PBEsol predicts that Cr2 Ge4 Se1 Te5 in C2/m, #12 has an enthalpy of formation of 0.0 eV atom⁻¹.